PBEsol gives the vanadium tin sulfide VSnS4 (Cmmm) (at a pressure of 3 GPa) an a-axis lattice constant of 7.928 Å, a b-axis length of 7.967 Å, a c-axis length of 3.710 Å, a volumetric mass density of 4.222 g/cm^3, an average nearest-neighbor distance of 2.350 Å and a minimum first-shell distance around V of 2.308 Å.